We ran r2SCAN+rVV10 on Tl2HgSnSe4 in I-42m and found that its bulk over shear modulus is 2.12, its longitudinal sound speed is 2.56 km/s, its transverse sound speed is 1.38 km/s, its mean sound speed is 1.54 km/s, its Debye temperature is 151 K and its minimum lattice thermal conductivity is 0.32 W/(m K).
When YbRe3O12 in P63/m is calculated with DFT-r2SCAN, the bulk over shear modulus is 3.12, the longitudinal sound speed is 2.62 km/s, the transverse sound speed is 1.24 km/s, the mean sound speed is 1.40 km/s, the Debye temperature is 164 K and the minimum lattice thermal conductivity is 0.44 W/(m K).
When ordered Mg0.8Zn0.2In in P-1 is calculated with DFT-r2SCAN (remark: metallic, and in good metals electrons carry most of the heat), the bulk over shear modulus is 3.06, the longitudinal sound speed is 3.56 km/s, the transverse sound speed is 1.70 km/s, the mean sound speed is 1.91 km/s, the Debye temperature is 202 K and the minimum lattice thermal conductivity is 0.49 W/(m K).
When CoSc7Br12 in R-3 is calculated with r2SCAN+rVV10, the bulk over shear modulus is 1.45, the longitudinal sound speed is 3.65 km/s, the transverse sound speed is 2.19 km/s, the mean sound speed is 2.42 km/s, the Debye temperature is 243 K and the minimum lattice thermal conductivity is 0.51 W/(m K).
When Ba2Sr3Ca2 in C2/m is calculated with DFT-r2SCAN (remark: metallic, and in good metals electrons carry most of the heat), the bulk over shear modulus is 1.63, the longitudinal sound speed is 2.85 km/s, the transverse sound speed is 1.66 km/s, the mean sound speed is 1.84 km/s, the Debye temperature is 144 K and the minimum lattice thermal conductivity is 0.24 W/(m K).
We ran r2SCAN+U on MgCr3O9 in Cc and found that its bulk over shear modulus is 1.16, its longitudinal sound speed is 4.32 km/s, its transverse sound speed is 2.74 km/s, its mean sound speed is 3.01 km/s, its Debye temperature is 361 K and its minimum lattice thermal conductivity is 0.89 W/(m K).
We ran r2SCAN+U on Co2CrV3(PO4)6 in P1 and found that its bulk over shear modulus is 2.99, its longitudinal sound speed is 7.93 km/s, its transverse sound speed is 3.81 km/s, its mean sound speed is 4.29 km/s, its Debye temperature is 560 K and its minimum lattice thermal conductivity is 1.7 W/(m K).
When Co3FeS4 in P-43m is calculated with DFT-r2SCAN, the bulk over shear modulus is 1.51, the longitudinal sound speed is 4.52 km/s, the transverse sound speed is 2.68 km/s, the mean sound speed is 2.97 km/s, the Debye temperature is 336 K and the minimum lattice thermal conductivity is 0.80 W/(m K).
We ran DFT-r2SCAN on CrSbTe in P213 and found that its bulk over shear modulus is 1.42, its longitudinal sound speed is 4.33 km/s, its transverse sound speed is 2.61 km/s, its mean sound speed is 2.89 km/s, its Debye temperature is 295 K and its minimum lattice thermal conductivity is 0.63 W/(m K).
We ran DFT-r2SCAN on Ti6MoCo5 in Immm (remark: metallic, and in good metals electrons carry most of the heat) and found that its bulk over shear modulus is 1.84, its longitudinal sound speed is 6.34 km/s, its transverse sound speed is 3.56 km/s, its mean sound speed is 3.96 km/s, its Debye temperature is 493 K and its minimum lattice thermal conductivity is 1.3 W/(m K).
We ran DFT-r2SCAN on Mg2Mn3TiS8 in C2/m (remark: metallic, and in good metals electrons carry most of the heat) and found that its bulk over shear modulus is 3.81, its longitudinal sound speed is 5.56 km/s, its transverse sound speed is 2.45 km/s, its mean sound speed is 2.77 km/s, its Debye temperature is 305 K and its minimum lattice thermal conductivity is 0.80 W/(m K).
When cubanite (CuFe2S3) is calculated with DFT-r2SCAN, the bulk over shear modulus is 2.76, the longitudinal sound speed is 5.04 km/s, the transverse sound speed is 2.49 km/s, the mean sound speed is 2.80 km/s, the Debye temperature is 316 K and the minimum lattice thermal conductivity is 0.80 W/(m K).